Computed values

Compound, Space group, Method, Lowest optical phonon at the zone centre (negative if imaginary) [cm⁻¹]
Cd5SSe4, I4/m, PET-OMat-S (machine-learned potential), 35.18
L10 titanium monoaluminide, -, DFT (LDA), 274.2
Co₂RuNi₂Al₅, P4mm, SevenNet-l3i5 (machine-learned potential), 70.97
ordered In₀.₂Al₀.₈Sb₀.₄As₀.₆, I-4m2, DFT-PBEsol, 48.86
Ti₂PtPdGa₂, P-6m2, DFT-PBEsol, 81.35
Cr₃Sn, Pm-3n, SevenNet-0 (machine-learned potential), 93.88
Mg₆S₃Se₂Te, R3m, MACE-MPA-0 (machine-learned potential), 28.30
Ca4PdS6, R-3c, DFT-PBEsol, 39.52
WRu₂Ni, P4/mmm, DFT (LDA), 125.6
NbTa3B4, Pmm2, MACE-MPA-0 (machine-learned potential), 120.9
Y₂Cu₂S₅, P4₂/m, PET-OMat-S (machine-learned potential), 39.98
Ag₄S₃, I4₁/amd, PET-OMat-S (machine-learned potential), -25.59